Calculated properties

SnLaRbS4 (space group P2_1/m), Mössbauer signal from 119Sn nuclei
functional: r2SCAN+rVV10
Sn isomer shift δ (vs. CaSnO3 or SnO2): 1.23 mm/s
quadrupole splitting (QS) at the Sn site: 0.51 mm/s
electric field gradient Vzz at Sn: -5.97 ×10²¹ V/m²
asymmetry parameter η of the Sn EFG tensor: 0.47

Tl4OBrCl (space group P2_1/m)
functional: r2SCAN+rVV10
calculated lowest direct bandgap including spin-orbit interaction: 2.31 eV

VSn2Br6 (space group P2_1/c)
functional: r2SCAN+U+rVV10
heat of formation: -0.95 eV/atom

NiLi6Br8 (space group Fm-3m)
functional: r2SCAN+U
mean atomic volume: 21.6 Å3/atom

CoS2 (cobalt disulfide) (space group Pnnm)
functional: r2SCAN
heat of formation: -0.46 eV/atom
experiment: CoS2 (Pa-3): formation enthalpy -153.2 kJ/mol (298 K)

C31H16BF13N2 (space group P1)
functional: r2SCAN+rVV10
heat of formation: -0.52 eV/atom

Na3AlCr2Se6 (space group C2/m)
functional: r2SCAN
electric field gradient Vzz at Al: 0.22 ×10²¹ V/m²
asymmetry parameter η of the Al EFG tensor: 0.10
absolute value of eQV_zz/h at the aluminum nucleus: 0.780 MHz
highest-frequency Al NQR line: 0.233 MHz
electric field gradient Vzz at Cr: 0.60 ×10²¹ V/m²
asymmetry parameter η of the Cr EFG tensor: 0.03

NiFe2Mn (space group I4/mmm)
functional: r2SCAN
Bader volume averaged over Mn sites: 11.0 Å³
Bader volume averaged over Fe sites: 11.7 Å³
Bader volume averaged over Ni sites: 12.6 Å³

PtIr2Fe3 (space group P4/mmm)
functional: r2SCAN
Fe-site μ_spin magnitude (incl. SOC): 3.24 μB

Ga4La3Ge4 (space group P2/m)
functional: r2SCAN
5d-projected electron count per La site in the occupied bands: 2.1
occupied La 5d band centre relative to EF: -2.51 eV
4f-projected electron count per La site in the occupied bands: 0.2
occupied La 4f band centre relative to EF: -1.72 eV
4s-projected electron count per Ga site in the occupied bands: 1.0
occupied Ga 4s band centre relative to EF: -7.02 eV

NbFeCaSrO6 (space group F-43m)
functional: r2SCAN
mean local plus induced spin moment per Fe atom: 4.94 μB

PaCr2Se6 (space group C2/m)
functional: r2SCAN+rVV10
bandgap calculated with spin–orbit coupling (SOC): 0.00 eV

ordered Ge0.4375Si0.5625 (space group P1)
functional: HSE06
calculated energy gap: 1.06 eV

Co14NiPt (space group Amm2)
functional: r2SCAN
smallest cobalt–cobalt separation d_min: 2.44 angstrom
dNN(Ni–Pt): 2.49 angstrom

Rh2CaSrGe2 (space group P4mm)
functional: r2SCAN
imaginary part of the interband dielectric function at 3 eV: 10
imaginary part of the interband dielectric function at 5 eV: 5.6

perovskite dysprosium cobaltite
functional: r2SCAN+U
remark: 4f levels left out
E_hull: 0.0 meV/atom
ρ_calc: 8.77 g cm⁻³

Al4Ca3Si2 (space group P-62m)
functional: r2SCAN
Bader volume averaged over Ca sites: 13.8 Å³
Bader volume averaged over Al sites: 19.7 Å³
Bader volume averaged over Si sites: 33.9 Å³

ZnIrGe2 (space group Cmcm)
functional: r2SCAN
electric field gradient Vzz at Zn: 9.91 ×10²¹ V/m²
asymmetry parameter η of the Zn EFG tensor: 0.91
absolute value of eQV_zz/h at the zinc nucleus: 29.2 MHz
highest-frequency Zn NQR line: 7.85 MHz
electric field gradient Vzz at Ge: 5.44 ×10²¹ V/m²
asymmetry parameter η of the Ge EFG tensor: 0.50

Dy3SnC (space group Pm-3m)
functional: r2SCAN
position of the reflectivity dip: 440 nm
minimum reflectance of the dip: 37 %

Ru3FeV2 (space group P4/mmm)
functional: r2SCAN
position of the reflectivity dip: 650 nm
minimum reflectance of the dip: 59 %

Cu4In3AlSe8 (space group P1)
functional: r2SCAN
3d-projected electron count per Cu site in the occupied bands: 9.8
copper 3d band centre (filled states only, valence band top at zero): -1.73 eV
5s-projected electron count per In site in the occupied bands: 1.1
indium 5s band centre (filled states only, valence band top at zero): -6.62 eV
5p-projected electron count per In site in the occupied bands: 1.5
3p-projected electron count per Al site in the occupied bands: 1.6

PtN2H8O2Cl2 (space group P2_1/m)
functional: r2SCAN+rVV10
hole effective mass along the b axis: 2.3 m_e
hole mass along an axis tilted 7° from [10−1]: 2.9 m_e
hole mass along an axis tilted 9° from [101]: 10 m_e

Mg4In4Sn (space group I4/mmm)
functional: r2SCAN
imaginary part of the interband dielectric function at 0.5 eV: 136
imaginary part of the interband dielectric function at 0.75 eV: 73
imaginary part of the interband dielectric function at 1 eV: 62
imaginary part of the interband dielectric function at 1.25 eV: 55
imaginary part of the interband dielectric function at 1.5 eV: 38
imaginary part of the interband dielectric function at 2 eV: 25

TiGdBa3S6 (space group R-3c)
functional: r2SCAN+rVV10
hole effective mass along c: 1.2 m_e

Ba8Ga10O41B12 (space group P-1)
functional: HSE06
calculated Eg (direct): 5.57 eV
bandgap calculated with spin–orbit coupling (SOC): 5.53 eV

CaNi3AlB (space group P6/mmm)
functional: r2SCAN
Fermi-level density of states: 0.41 per eV per atom

V2Ru3Ge (space group Cmmm)
functional: r2SCAN
modulus of rigidity: 122 GPa
Young's modulus of elasticity: 315 GPa
Poisson's ratio ν: 0.29
ρ_calc: 9.85 g cm⁻³
modulus of hydrostatic compression: 254 GPa
universal anisotropy index A^U: 0.06

SnPdCe (space group P-62m)
functional: r2SCAN
5s-projected electron count per Sn site in the occupied bands: 1.3
occupied Sn 5s band centre relative to EF: -7.69 eV
5p-projected electron count per Sn site in the occupied bands: 2.7
occupied Sn 5p band centre relative to EF: -2.73 eV

NbGe (space group Cmcm)
functional: r2SCAN
mean atomic volume: 17.3 Å3/atom

RuPt2 (space group I4/mmm)
functional: r2SCAN
plasma energy: 6.68 eV
Fermi velocity vF (rms): 4.50 ×10⁵ m/s
resistivity–mean free path product (ρλ): 5.49 ×10⁻¹⁶ Ω m²
minimum plasma energy ħω_p: 5.21 eV
largest principal plasma frequency: 7.31 eV
product of resistivity and electron mean free path along the most favourable axis: 4.59 ×10⁻¹⁶ Ω m²

CuBaCsBr4 (space group P2_1/m)
functional: r2SCAN+rVV10
dNN(Cu–Br): 2.38 angstrom
dNN(Ba–Br): 3.21 angstrom
dNN(Cs–Br): 3.53 angstrom

PtBaTe (space group P-6m2)
functional: r2SCAN+rVV10
imaginary part of the interband dielectric function at 0.5 eV: 14
imaginary part of the interband dielectric function at 0.75 eV: 6.1
imaginary part of the interband dielectric function at 1 eV: 5.9
imaginary part of the interband dielectric function at 1.25 eV: 5.7
imaginary part of the interband dielectric function at 1.5 eV: 5.5
imaginary part of the interband dielectric function at 2 eV: 8.0